First-principles data

crystal & space group & system & experiment & method & result \\
\hline
wurtzite MgSe & - & - & MgSe (phase not stated): density 4.21 g/cm³, cohesive energy 662 kJ/mol (heats of formation) & r2SCAN & density 3.26 g/cm3; decomposition energy (negative if stable) -728 meV per atom; E$_{coh}$ per atom 3.59 eV/atom \\
In$_2$LiMg & #123 & - & - & r2SCAN & density 5.05 g/cm3; decomposition energy (negative if stable) 20 meV per atom; E$_{coh}$ per atom 2.26 eV/atom; Fermi-level density of states 0.31 per eV per atom \\
NbS & #187 & - & - & r2SCAN & density 6.64 g/cm3; decomposition energy (negative if stable) 81 meV per atom; E$_{coh}$ per atom 5.76 eV/atom; Fermi-level density of states 0.63 per eV per atom \\
ClSnTeTl & #160 & - & - & r2SCAN & density 5.97 g/cm3; decomposition energy (negative if stable) 53 meV per atom; E$_{coh}$ per atom 2.88 eV/atom \\
Ca5Au2 & C2/c & - & - & r²SCAN+rVV10 & density 4.52 g/cm3; decomposition energy (negative if stable) -6 meV per atom; E$_{coh}$ per atom 3.21 eV/atom; Fermi-level density of states 0.77 per eV per atom \\
Ta4Cu3 & P6/mmm & - & - & r2SCAN & density 14.33 g/cm3; E$_{coh}$ per atom 6.20 eV/atom; Fermi-level density of states 0.68 per eV per atom \\
Ca$_2$SbSe$_4$Tl & #65 & - & - & rev-vdW-DF2 & density 5.52 g/cm3; decomposition energy (negative if stable) 18 meV per atom \\
F$_6$InTa & #148 & - & - & r²SCAN+rVV10 & density 5.50 g/cm3; decomposition energy (negative if stable) -55 meV per atom; E$_{coh}$ per atom 5.18 eV/atom \\
B$_4$CaO$_{12}$Ta$_2$ & #2 & - & - & r2SCAN & density 4.80 g/cm3; decomposition energy (negative if stable) 73 meV per atom; E$_{coh}$ per atom 6.91 eV/atom \\
anatase IrO2 & I41/amd & - & IrO2 (P42/mnm): density 11.655 g/cm³ & PBEsol & density 10.34 g/cm3; Fermi-level density of states 0.60 per eV per atom \\
Cu$_3$S$_4$ & #164 & - & - & r2SCAN & density 4.44 g/cm3; E$_{coh}$ per atom 3.55 eV/atom; Fermi-level density of states 0.549 per eV per atom \\
C15 Ir$_2$Np & - & - & - & r2SCAN & density 19.04 g/cm3; decomposition energy (negative if stable) -106 meV per atom; E$_{coh}$ per atom 6.92 eV/atom; Fermi-level density of states 1.17 per eV per atom \\
H$_4$V$_2$Zr & #227 & no spin & - & r2SCAN & density 5.48 g/cm3; E$_{coh}$ per atom 3.86 eV/atom; Fermi-level density of states 0.651 per eV per atom \\
Se$_2$Tl$_5$ & #166 & - & - & PBEsol & density 9.35 g/cm3; Fermi-level density of states 0.26 per eV per atom \\
In3TaF6 & P-1 & - & - & r2SCAN & density 5.51 g/cm3; decomposition energy (negative if stable) 27 meV per atom; E$_{coh}$ per atom 4.52 eV/atom; Fermi-level density of states 0.07 per eV per atom \\
LuPtAu & I4mm & - & - & PBEsol & density 16.88 g/cm3; Fermi-level density of states 0.44 per eV per atom \\
Tl2Pd5Te2Se4 & C2/m & - & - & r2SCAN & density 8.50 g/cm3; decomposition energy (negative if stable) 54 meV per atom; E$_{coh}$ per atom 3.41 eV/atom; Fermi-level density of states 0.28 per eV per atom \\
Ni4Be2H & P4/mmm & - & - & PBEsol & density 7.37 g/cm3; Fermi-level density of states 0.37 per eV per atom \\
SbSc$_3$ & #221 & - & - & r2SCAN & density 4.68 g/cm3; decomposition energy (negative if stable) 100 meV per atom; E$_{coh}$ per atom 4.23 eV/atom; Fermi-level density of states 0.70 per eV per atom \\
YCl3 & P63/m & - & YCl3 (C2/m): cohesive energy 4.64 eV per atom (heats of formation); YCl3 (monoclinic, C2/m): density 2.61 g/cm³ (298 K, X-ray density) & r²SCAN+rVV10 & density 3.45 g/cm3; E$_{coh}$ per atom 4.77 eV/atom \\
IrY & #221 & - & - & LDA & density 12.33 g/cm3; Fermi-level density of states 0.42 per eV per atom \\
Ba$_2$HoO$_6$Ta & #87 & - & - & r2SCAN & density 7.94 g/cm3; decomposition energy (negative if stable) -89 meV per atom \\
AlMgPd$_2$ & #225 & - & - & r2SCAN & density 7.40 g/cm3; decomposition energy (negative if stable) -2 meV per atom; E$_{coh}$ per atom 4.21 eV/atom; Fermi-level density of states 0.36 per eV per atom \\
BGaO$_4$Sn & #26 & - & - & r²SCAN+rVV10 & density 5.18 g/cm3; E$_{coh}$ per atom 5.57 eV/atom \\
B$_3$Cd$_5$ClO$_9$ & #8 & - & - & r2SCAN & density 5.66 g/cm3; decomposition energy (negative if stable) 4 meV per atom; E$_{coh}$ per atom 4.69 eV/atom \\
C$_2$FeHf & #38 & - & - & r2SCAN & density 10.26 g/cm3; decomposition energy (negative if stable) 387 meV per atom; E$_{coh}$ per atom 6.72 eV/atom; Fermi-level density of states 0.32 per eV per atom \\
ClIrTe & #131 & - & - & r²SCAN+rVV10 & density 7.71 g/cm3; decomposition energy (negative if stable) 90 meV per atom; E$_{coh}$ per atom 4.23 eV/atom; Fermi-level density of states 0.13 per eV per atom \\
Hg$_2$Pd & #139 & - & - & r²SCAN+rVV10 & density 14.77 g/cm3; decomposition energy (negative if stable) 70 meV per atom; E$_{coh}$ per atom 2.09 eV/atom; Fermi-level density of states 0.36 per eV per atom \\
BF$_4$Rb & #44 & - & - & r2SCAN & density 2.91 g/cm3 \\
BeO$_4$Pb$_3$ & #173 & - & - & r2SCAN & density 8.08 g/cm3; decomposition energy (negative if stable) 18 meV per atom; E$_{coh}$ per atom 4.61 eV/atom \\
HgMoO$_4$ & #15 & - & - & r²SCAN+rVV10 & density 7.44 g/cm3; decomposition energy (negative if stable) -68 meV per atom; E$_{coh}$ per atom 4.64 eV/atom \\
AgAsHg$_2$I$_2$ & #122 & - & - & r²SCAN+rVV10 & density 7.14 g/cm3; decomposition energy (negative if stable) 27 meV per atom; E$_{coh}$ per atom 1.96 eV/atom \\